Simulation summary

compound  symmetry  theory  real part of the relative permittivity at 633 nm  imaginary part of the dielectric constant at a wavelength of 633 nm
La₂Rh₃GaSi₄  P4̄m2  r2SCAN meta-GGA  -1.2  15
SrPt4In  F-43m  r2SCAN meta-GGA  4.6  29
La2Mg6Ge3  P-62m  r2SCAN meta-GGA  2.5  37
Hf3Rh2CuAl3  P-62m  r2SCAN meta-GGA  0.67  24
Sc₃Ir₂Zn₃  P6̄2m  r2SCAN meta-GGA  -7.5  16
YMn₃Ni₂  Cmmm  r2SCAN meta-GGA  -2.3  21
Sc₄Ga₃Sn  Imm2  r2SCAN meta-GGA  -0.68  16
AgCu₃Se₂  C2/m  r2SCAN meta-GGA  11  12
ScZr₂Ir₃  P4/mmm  r2SCAN meta-GGA  -4.2  14
Ca₂InGa₂  Cmmm  r2SCAN meta-GGA  -5.7  20
In₃Te₄  C2/m  r2SCAN+rVV10  7.1  12
Y₄SnC₂Bi  P6̄m2  r2SCAN meta-GGA  -0.96  14